Calculated properties

compound; symmetry; functional; remark; result
CaMn3V4O12; C2/m; r2SCAN+U; -; "maximum local moment m_max 3.78 μB; magnetisation μ_0M 1.09 T; absolute spin polarisation at the Fermi level 100 %; energy of the lowest non-ferromagnetic order relative to the ferromagnetic state 17 meV per magnetic atom"
TiCo2Zn; I4/mmm; DFT-r2SCAN; -; "maximum local moment m_max 1.15 μB; magnetisation μ_0M 0.00 T; absolute spin polarisation at the Fermi level 0.00 %; energy of the lowest non-ferromagnetic order relative to the ferromagnetic state -40 meV per magnetic atom"
Y3InN4; P3m1; DFT-r2SCAN; -; "maximum local moment m_max 0.25 μB; magnetisation μ_0M 0.01 T; absolute spin polarisation at the Fermi level 58 %; energy of the lowest non-ferromagnetic order relative to the ferromagnetic state 5 meV per magnetic atom"
SrMnF6; R-3; r2SCAN+U; the magnetic order is undecided; "maximum local moment m_max 2.50 μB; magnetisation μ_0M 0.30 T; energy of the lowest non-ferromagnetic order relative to the ferromagnetic state 0.0 meV per magnetic atom"